formula & space group & case & method & remark & result \\
\hline
TiN & Fm$\bar{3}$m & [11$\bar{2}$]-oriented open step on the nitrogen-terminated (111) face, unreconstructed, one layer high, from the vicinal (375) surface with terraces 7.4 Å wide, second lowest-energy edge termination in PBEsol at midway chemical potentials, whose least coordinated atom is N with 2 neighbours, stoichiometric, mean over the N atoms with 3 neighbours within 2.53 Å & PBEsol & - & atomic shift from the bulk-truncated position perpendicular to the vicinal plane (positive toward the vacuum) -0.17 angstrom; average relative bond-length change Δd/d$_{bulk}$ -9.4 % \\
RuAl & Pm-3m & (111) surface, 15.5 Å slab, relaxed in the 1×1 cell, cut between atomic planes 0.86 Å apart, with Ru outermost on one side and Al on the other, on the side cut with Al outermost, for the Al atom 1.57 Å below the outermost atom & r2SCAN & r2SCAN probably overstates the clean faces' magnetism & vertical shift from the bulk lattice site (positive towards the vacuum) -0.02 angstrom; lateral atomic relaxation from the bulk-truncated position 0.00 angstrom; Bader effective charge Q 1.95 e; minimum Al-Ru distance 2.557 angstrom; local magnetic moment 0.00 Bohr magnetons \\